Computed values

Q: What does PBE give for hexagonal close-packed Lu(11-20) (film thickness 10.5 Å)?
A: The mean distance to the nearest neighbour is 3.340 Å, the distance between the film's outermost nuclei is 8.605 Å and the shortest distance between two atoms is 3.337 Å.

Task: estimate the MACE-MPA-0 (machine-learned potential) result for Pt3Pd2 (C2/m).
Answer: bulk modulus 212 GPa

Q: What does PBEsol give for monoclinic ZnAl4HfN6 (No. 8)?
A: The volume is 11.3 Å³ per atom.

Q: What does PBEsol give for a neutral vacant Sn site (VSn) in a sheet of Sn2GeSe6 (27-atom simulation cell) (remark: doubtful)?
A: The electron affinity is 5.00 eV.

Task: estimate the LDA result for a two-dimensional (2D) nanosheet of Mo4SeS3Te4.
Answer: theoretical band gap 1.21 eV

Task: estimate the r2SCAN result for monoclinic Fe4B3(001) (No. 15) (film thickness 11.2 Å).
Answer: magnetic moment 1.21 μB per atom

Task: estimate the PBE result for rhombohedral CoAl(11-20) (No. 166) (film thickness 8.1 Å).
Answer: density of states within about 0.2 eV of the Fermi level 0.869 states/eV per atom, spin polarisation near the Fermi level -41.73 % and largest spin moment on one atom 1.163 μB

Task: estimate the LDA result for tetragonal Hg2MgSeTe2(100) (No. 119) (film thickness 4.6 Å) (remark: doubtful: it includes the strain energy of another functional's geometry).
Answer: surface energy 0.26 J/m²

Task: estimate the PBEsol result for a (100) film of BaSi (about 8 Å thick, with Sr for the outermost Ba).
Answer: density of states within about 0.2 eV of the Fermi level 0.758 states/eV per atom

Q: What does PBE give for a neutral N vacancy (next to 3 Nb and 3 V) in TaNbVN3 (P3m1) (24-atom cell)?
A: The density of states within about 0.4 eV of the Fermi level is 0.367 states/eV per atom, the spin polarisation near the Fermi level is 12.35 %, the net spin moment of the cell is 0.925 μB and the largest spin moment on one atom is 0.282 μB.

Task: estimate the r2SCAN result for cubic Ni3S4 (No. 227).
Answer: density of states within about 0.4 eV of the Fermi level 0.536 states/eV per atom

Q: What does PBE give for the (100) surface of Pb5SSe4 (Immm) (4.4 Å film)?
A: The mean distance to the nearest neighbour is 2.824 Å, the distance between the film's outermost nuclei is 1.970 Å and the shortest distance between two atoms is 2.732 Å.